Relaxed structures from a DFT study of Nb on Hf's site next to interstitial F in HfO2 (P21/c)

They can include metastable forms and reference structures, such as a clean host or a free molecule. Learned potentials proposed many of the starting structures, and made any amorphous part.

A periodic cell (FHf47NbO96, charge +1, net moment 1 μB), relaxed in r2SCAN:
145
Lattice="-4.2421 10.3633 -5.2226 4.2421 10.3633 5.2226 11.0983 -5.1817 -5.2226" pbc="T T T"
Hf 7.688 7.58 -8.996
O 6.218 6.471 -7.917
O 6.672 3.957 -7.695
O 6.696 9.095 -7.727
O 8.774 6.415 -7.514
O 8.481 1.746 -7.006
O 3.386 6.908 -7.014
Hf 5.092 2.809 -6.741
Hf -0.028 7.984 -6.743
Hf 5.106 7.99 -6.728
Hf 7.303 0.213 -6.312
Hf 2.204 5.399 -6.309
Hf 7.317 5.376 -6.262
Hf 2.2 10.58 -6.309
Hf 7.328 10.575 -6.308
O 9.133 9.633 -6.1
O 9.025 -0.856 -6.041
O 3.931 4.319 -6.028
O -1.208 9.485 -6.017
O 3.913 9.5 -6.038
O 9.041 4.305 -5.914
F 8.009 7.454 -5.823
O 10.854 -3.841 -5.343
O 5.736 1.342 -5.326
O 10.858 1.344 -5.331
O 0.627 6.518 -5.334
O 5.74 6.479 -5.303
O 10.777 6.473 -5.331
O 0.629 11.698 -5.342
O 5.746 11.704 -5.322
O 10.866 11.718 -5.324
O 6.257 3.846 -5.113
O 1.11 9.035 -5.092
O 6.192 9.057 -5.103
O -2.116 11.305 -4.481
O 8.043 0.86 -4.406
O 2.933 6.041 -4.402
O 2.941 11.239 -4.42
O 8.044 11.203 -4.393
O 8.049 5.788 -4.163
Hf 9.763 -0.208 -4.134
Nb 9.741 4.899 -4.067
Hf 4.659 4.971 -4.12
Hf -0.433 10.15 -4.121
Hf 4.654 10.145 -4.126
Hf 9.788 10.162 -4.144
Hf 9.776 15.335 -4.116
Hf 6.855 2.357 -3.702
Hf 11.996 2.365 -3.69
Hf 11.965 7.545 -3.716
Hf 1.764 7.552 -3.692
Hf 6.92 7.563 -3.738
Hf 1.776 12.743 -3.704
Hf 6.881 12.734 -3.691
Hf 11.998 12.749 -3.69
O 8.686 3.385 -3.455
O 8.634 8.615 -3.45
O 8.616 -1.727 -3.413
O 3.484 3.45 -3.417
O 3.48 8.64 -3.416
O -1.647 8.683 -3.381
O -1.693 13.831 -3.383
O 3.494 13.83 -3.423
O 8.618 13.809 -3.428
O 10.381 6.371 -2.771
O 10.422 1.243 -2.711
O 5.307 1.252 -2.729
O 0.179 6.445 -2.719
O 5.313 6.439 -2.723
O 0.246 11.624 -2.731
O 5.307 11.614 -2.718
O 10.427 11.624 -2.721
O 5.311 16.801 -2.727
O 5.789 -1.261 -2.489
O 0.671 3.927 -2.51
O 5.806 3.916 -2.501
O 10.881 3.941 -2.507
O 0.677 9.103 -2.468
O 5.821 9.09 -2.517
O 10.909 9.095 -2.498
O 0.639 14.263 -2.481
O 5.809 14.29 -2.501
O 2.5 1.709 -1.81
O 7.615 1.738 -1.806
O 12.695 1.78 -1.774
O 2.507 6.897 -1.799
O 12.691 6.917 -1.807
O 7.6 6.951 -1.787
O 2.516 12.091 -1.793
O 7.615 12.095 -1.794
O 2.496 17.259 -1.807
Hf -0.913 2.815 -1.552
Hf 4.219 2.805 -1.519
Hf 9.346 2.781 -1.489
Hf -0.889 7.983 -1.509
Hf 4.237 7.98 -1.53
Hf 9.325 8 -1.517
Hf -0.937 13.159 -1.536
Hf 4.23 13.176 -1.521
Hf 1.316 0.198 -1.119
Hf 1.325 5.4 -1.095
Hf 6.447 5.408 -1.098
Hf 11.561 5.398 -1.071
Hf 1.326 10.595 -1.088
Hf 6.437 10.577 -1.094
Hf 1.316 15.755 -1.087
O 3.028 4.292 -0.79
O 8.18 4.325 -0.838
O 13.288 4.336 -0.801
O 3.035 9.487 -0.811
O 8.176 9.512 -0.822
O 3.043 14.684 -0.813
O 4.861 6.506 -0.108
O 9.996 6.525 -0.124
O 4.866 11.696 -0.114
O 10.487 3.847 0.114
O 0.225 3.861 0.081
O 5.355 3.852 0.119
O 5.358 9.024 0.102
O 10.475 9.036 0.121
O 0.244 14.179 0.106
O 5.36 14.21 0.108
O 0.253 19.413 0.126
O 0.201 9.05 0.167
O 2.058 6.042 0.819
O 7.187 6.045 0.801
O 12.301 6.052 0.823
O 2.05 11.231 0.802
O 7.175 11.222 0.807
O 2.064 16.42 0.817
Hf 3.775 4.952 1.101
Hf 8.909 4.97 1.084
Hf 3.781 10.143 1.073
Hf 8.893 10.142 1.093
Hf 3.785 15.328 1.081
Hf 6 7.542 1.517
Hf 11.122 7.566 1.533
Hf 6.003 12.735 1.518
O 2.606 8.641 1.805
O 7.719 8.634 1.8
O 2.597 13.812 1.785
O 4.423 6.43 2.503
O 4.42 11.614 2.492
O 4.921 9.1 2.717
Hf 3.349 7.992 3.707

A periodic cell (FHf47NbO96), relaxed in r2SCAN:
145
Lattice="-4.2421 10.3633 -5.2226 4.2421 10.3633 5.2226 11.0983 -5.1817 -5.2226" pbc="T T T"
Hf 7.754 7.497 -8.98
O 6.206 6.474 -7.925
O 6.686 3.973 -7.689
O 6.695 9.09 -7.706
O 8.751 6.476 -7.417
O 8.489 1.739 -7.009
O 3.384 6.912 -7.014
Hf 5.115 2.827 -6.733
Hf -0.035 7.979 -6.741
Hf 5.107 8.001 -6.72
Hf 7.317 0.214 -6.306
Hf 2.206 5.404 -6.304
Hf 7.382 5.463 -6.287
Hf 2.186 10.584 -6.305
Hf 7.325 10.57 -6.303
O 9.138 9.644 -6.104
O 9.034 -0.867 -6.03
O 3.926 4.322 -6.033
O -1.216 9.458 -6.036
O 3.889 9.497 -6.031
O 9.049 4.296 -5.906
F 7.949 7.562 -5.606
O 10.841 -3.861 -5.353
O 5.746 1.333 -5.331
O 10.86 1.335 -5.329
O 0.623 6.521 -5.331
O 5.738 6.488 -5.309
O 10.782 6.461 -5.316
O 0.621 11.711 -5.349
O 5.743 11.713 -5.318
O 10.865 11.719 -5.325
O 6.249 3.835 -5.103
O 1.09 9.047 -5.082
O 6.151 9.09 -5.085
O -2.109 11.318 -4.624
O 8.057 0.854 -4.405
O 2.937 6.056 -4.407
O 8.048 11.211 -4.395
O 2.93 11.253 -4.423
Hf 9.785 -0.232 -4.124
Nb 9.739 4.896 -4.063
Hf 4.679 4.979 -4.134
O 8.054 5.77 -4.144
Hf -0.484 10.177 -4.133
Hf 4.635 10.157 -4.119
Hf 9.794 10.166 -4.139
Hf 9.785 15.336 -4.116
Hf 6.863 2.355 -3.712
Hf 11.996 2.359 -3.687
Hf 11.968 7.545 -3.71
Hf 1.753 7.56 -3.69
Hf 6.921 7.587 -3.728
Hf 1.757 12.749 -3.696
Hf 6.89 12.738 -3.687
Hf 11.995 12.756 -3.692
O 8.694 3.368 -3.453
O 8.607 -1.722 -3.404
O 3.486 3.47 -3.431
O 3.467 8.649 -3.406
O -1.656 8.693 -3.377
O 8.624 8.662 -3.398
O -1.682 13.826 -3.396
O 3.486 13.835 -3.418
O 8.626 13.813 -3.423
O 10.384 6.377 -2.762
O 10.424 1.237 -2.708
O 5.311 1.254 -2.736
O 0.177 6.442 -2.718
O 5.314 6.443 -2.721
O 0.244 11.619 -2.732
O 5.311 11.622 -2.718
O 10.433 11.63 -2.721
O 5.311 16.797 -2.726
O 5.78 -1.263 -2.484
O 0.675 3.925 -2.508
O 5.81 3.919 -2.499
O 10.88 3.942 -2.502
O 0.67 9.098 -2.458
O 5.811 9.096 -2.509
O 10.919 9.096 -2.483
O 0.633 14.254 -2.477
O 5.807 14.29 -2.5
O 2.526 1.701 -1.881
O 7.612 1.737 -1.803
O 12.693 1.78 -1.773
O 2.503 6.893 -1.797
O 12.698 6.913 -1.802
O 7.607 6.95 -1.783
O 2.52 12.083 -1.796
O 7.628 12.097 -1.794
O 2.494 17.238 -1.815
Hf -0.901 2.809 -1.538
Hf 4.22 2.812 -1.535
Hf 9.343 2.777 -1.487
Hf -0.885 7.985 -1.503
Hf 4.233 7.98 -1.528
Hf 9.331 8.006 -1.506
Hf -1.007 13.115 -1.531
Hf 4.226 13.179 -1.524
Hf 1.33 0.219 -1.147
Hf 1.324 5.39 -1.088
Hf 6.449 5.411 -1.1
Hf 11.561 5.399 -1.067
Hf 1.319 10.594 -1.09
Hf 6.444 10.583 -1.098
Hf 1.298 15.739 -1.087
O 3.029 4.286 -0.791
O 8.181 4.324 -0.838
O 13.28 4.328 -0.799
O 3.031 9.484 -0.807
O 8.172 9.507 -0.807
O 3.032 14.675 -0.805
O 4.862 6.508 -0.107
O 9.996 6.523 -0.117
O 4.87 11.698 -0.122
O 0.239 3.838 0.096
O 5.358 3.859 0.119
O 10.487 3.851 0.119
O 5.357 9.026 0.1
O 10.476 9.035 0.13
O 0.239 14.179 0.128
O 5.353 14.221 0.103
O 0.25 19.408 0.119
O 0.209 9.041 0.171
O 2.062 6.039 0.822
O 7.189 6.046 0.797
O 12.301 6.052 0.826
O 2.056 11.237 0.8
O 7.182 11.228 0.791
O 2.063 16.424 0.816
Hf 3.778 4.943 1.108
Hf 8.908 4.968 1.086
Hf 3.781 10.14 1.07
Hf 8.893 10.139 1.096
Hf 3.777 15.329 1.085
Hf 5.996 7.539 1.519
Hf 11.124 7.562 1.54
Hf 6.011 12.741 1.5
O 2.599 8.645 1.806
O 7.715 8.631 1.797
O 2.598 13.815 1.796
O 4.417 6.423 2.503
O 4.423 11.619 2.479
O 4.913 9.086 2.701
Hf 3.349 7.995 3.708

A periodic cell (FHf47NbO96, charge -1, net moment 1 μB), relaxed in r2SCAN:
145
Lattice="-4.2421 10.3633 -5.2226 4.2421 10.3633 5.2226 11.0983 -5.1817 -5.2226" pbc="T T T"
Hf 7.739 7.543 -8.927
O 6.167 6.42 -7.943
O 6.587 3.882 -7.696
O 6.657 9.089 -7.742
O 8.508 1.725 -7.021
O 3.355 6.944 -7.003
O 8.476 6.88 -7.034
Hf -0.023 7.97 -6.725
Hf 5.091 7.998 -6.738
Hf 7.312 10.584 -6.367
Hf 7.286 0.243 -6.316
Hf 2.213 5.389 -6.313
Hf 7.277 5.372 -6.307
Hf 2.204 10.582 -6.292
O 4.068 4.459 -6.123
O -1.178 9.514 -6.051
O 9.021 -0.861 -6.039
O 9.017 4.316 -6.032
O 3.932 9.508 -6.017
O 9.013 9.47 -6.044
O 10.846 -3.85 -5.332
O 5.667 1.295 -5.323
O 10.857 1.337 -5.346
O 0.637 6.527 -5.326
O 5.754 6.544 -5.325
O 10.844 6.523 -5.331
O 0.637 11.702 -5.32
O 5.732 11.687 -5.347
O 10.843 11.712 -5.349
O 6.235 3.834 -5.089
O 1.126 9.035 -5.094
O 6.241 9.048 -5.104
O 8.11 11.314 -4.612
O 8.035 0.877 -4.421
O 2.943 6.023 -4.411
O 8.045 6.056 -4.412
O -2.172 11.23 -4.422
O 2.953 11.234 -4.392
Hf 9.759 -0.221 -4.158
Hf 4.687 4.976 -4.135
Hf 9.759 4.966 -4.136
Hf -0.449 10.15 -4.133
Hf 4.679 10.155 -4.112
Hf 9.741 10.175 -4.128
Hf 9.76 15.316 -4.119
Hf 6.851 2.369 -3.704
Hf 11.997 2.379 -3.722
Hf 1.778 7.553 -3.697
Hf 6.879 7.572 -3.69
Hf 11.975 7.56 -3.691
Hf 1.768 12.74 -3.681
Hf 6.896 12.686 -3.742
Hf 11.979 12.745 -3.694
O 8.59 -1.721 -3.419
O 3.514 3.471 -3.412
O 8.586 3.457 -3.422
O 3.508 8.633 -3.427
O -1.636 8.659 -3.415
O 8.577 8.676 -3.397
O -1.639 13.815 -3.429
O 3.497 13.813 -3.406
O 8.544 13.838 -3.399
O 5.299 1.256 -2.702
O 10.411 1.256 -2.746
O 0.196 6.448 -2.726
O 5.313 6.449 -2.725
O 10.407 6.437 -2.72
O 0.192 11.616 -2.719
O 10.477 11.618 -2.743
O 5.369 11.656 -2.696
O 5.318 16.774 -2.706
O 5.801 -1.257 -2.473
O 0.683 3.927 -2.503
O 5.81 3.929 -2.483
O 10.906 3.925 -2.506
O 0.691 9.109 -2.499
O 5.807 9.147 -2.471
O 10.892 9.107 -2.477
O 0.668 14.281 -2.489
O 5.824 14.275 -2.487
O 7.963 11.64 -2.177
O 12.747 1.707 -1.874
O 7.615 1.721 -1.8
O 2.491 1.775 -1.778
O 2.513 6.912 -1.804
O 7.623 6.898 -1.8
O 12.726 6.9 -1.796
O 2.508 12.091 -1.792
O 2.484 17.272 -1.776
Hf -0.883 2.808 -1.531
Hf 4.227 2.813 -1.51
Hf 9.332 2.808 -1.534
Hf -0.89 7.997 -1.526
Hf 4.244 8.009 -1.511
Hf 9.339 7.994 -1.5
Nb 9.208 13.128 -1.54
Hf -0.91 13.163 -1.52
Hf 4.237 13.181 -1.494
Hf 1.336 0.236 -1.106
Hf 1.332 5.4 -1.102
Hf 6.447 5.398 -1.082
Hf 11.548 5.396 -1.087
Hf 1.331 10.585 -1.08
Hf 1.307 15.762 -1.081
Hf 6.53 10.645 -1.037
O 3.06 4.332 -0.813
O 8.165 4.307 -0.804
O 13.254 4.29 -0.793
O 3.039 9.495 -0.812
O 3.011 14.673 -0.807
O 8.139 9.427 -0.721
F 7.027 12.773 -0.455
O 4.876 6.508 -0.116
O 9.976 6.504 -0.105
O 4.813 11.677 -0.103
O 0.243 3.847 0.104
O 5.362 3.844 0.126
O 10.474 3.833 0.102
O 0.234 9.039 0.105
O 5.352 9.008 0.113
O 10.486 9.015 0.127
O 0.213 14.225 0.135
O 5.274 14.277 0.137
O 0.243 19.408 0.123
O 2.07 6.048 0.792
O 7.175 6.014 0.825
O 12.287 6.047 0.816
O 2.054 11.23 0.819
O 2.05 16.428 0.807
O 7.063 10.971 1.041
Hf 8.913 4.947 1.099
Hf 3.786 4.963 1.089
Hf 8.892 10.108 1.146
Hf 3.81 10.163 1.085
Hf 3.764 15.339 1.104
Hf 6.014 7.549 1.523
Hf 11.114 7.554 1.53
Hf 6.056 12.742 1.473
O 7.787 8.514 1.809
O 2.611 8.652 1.793
O 2.592 13.828 1.811
O 4.432 6.434 2.489
O 4.433 11.629 2.502
O 4.928 9.104 2.728
Hf 3.35 7.994 3.687
